Calculated properties

lithium–rhodium neutral-atom pair in isolation, lowest state found, referenced to the free atoms by scalar-relativistic Hartree-Fock (remark: not checked against measurements) → interaction energy (0.8 Å apart) 62.57 eV, interaction energy (0.9 Å apart) 38.85 eV, interaction energy (1 Å apart) 24.48 eV, interaction energy (1.1 Å apart) 15.93 eV, interaction energy (1.2 Å apart) 10.71 eV, interaction energy (1.3 Å apart) 7.420 eV
niobium–mercury neutral-atom pair in isolation, lowest state found, referenced to the free atoms by scalar-relativistic PBE0 (remark: not checked against measurements) → interaction energy (0.35 Å apart) 10967.2 eV, interaction energy (0.4 Å apart) 7545.9 eV, interaction energy (0.45 Å apart) 5270.0 eV, interaction energy (0.5 Å apart) 3753.6 eV, interaction energy (0.6 Å apart) 2054.8 eV, interaction energy (0.7 Å apart) 1200.0 eV
an isolated pair of neutral Pd and Lu atoms, lowest electronic state found, relative to the separate atoms by scalar-relativistic PBE0 (remark: not checked against measurements) → interaction energy (0.8 Å apart) 623.3 eV, interaction energy (0.9 Å apart) 365.7 eV, interaction energy (1 Å apart) 218.7 eV, interaction energy (1.1 Å apart) 133.1 eV, interaction energy (1.2 Å apart) 81.75 eV, interaction energy (1.3 Å apart) 50.04 eV
germanium–technetium neutral-atom pair in isolation, lowest state found, referenced to the free atoms by scalar-relativistic MP2 (remark: not checked against measurements) → interaction energy (0.45 Å apart) 2907.6 eV, interaction energy (0.5 Å apart) 2125.0 eV, interaction energy (0.6 Å apart) 1111.5 eV, interaction energy (0.7 Å apart) 625.3 eV, interaction energy (0.8 Å apart) 376.1 eV, interaction energy (0.9 Å apart) 235.3 eV